Simulation summary

Task: estimate the CCSD(T)//PBE0-D3(BJ) result for the gas-phase reaction Ti(vinyl)(OMe)3 → Ti(OMe)3 + vinyl (remark: not checked against measurements).
Answer: bond dissociation enthalpy at 298 K 278.1 kJ/mol